Calculations on VCsSSe2(010) in #2 (13.1 Å film) with r2SCAN yield an electron affinity χ of 2.8 eV.
With r2SCAN, we obtain for Cu2AgAu2Pd2(001) in #12 (5.9 Å film) an average distance from each atom to its closest neighbor of 2.583 Å, a film thickness t from the outermost nuclear positions of 4.693 Å and a shortest nearest-neighbor distance of 2.536 Å.
Calculations on Au3Y2La3(001) in #71 (10.9 Å film) with HSE06 yield a DOS near E_F (about ±0.2 eV) of 1.042 states/eV per atom.
With HSE06, we obtain for a two-dimensional (2D) nanosheet of Ge2SeTe (under +0.75% of biaxial strain in its plane) an IP of 4.4 eV.
Calculations on KGeF3 in P21/m with HSE06 yield a volume per atom of 20 A^3/atom.
With HSE06, we obtain for Al substituting for Si (Al_Si) in Ba2SiS4 in #40 (1 in 4) a theoretical widest DOS gap near the Fermi level E_F of 4.058 eV.
Calculations on a neutral vacant Zn site (Vac_Zn) (site 1 of 2) in Zn2Cd2Mg3O7 in #8 (42-atom cell) with PBEsol yield a net spin magnetisation per cell of 1.901 Bohr magnetons and a maximum site-projected spin moment of 0.258 Bohr magnetons.
Calculations on In substituting for Ru (In_Ru) in NiCo2Ru in #187 (1 in 9) with N12 (remark: doubtful: it includes the strain energy of another functional's geometry) yield a ΔE_sub of 0.8 eV.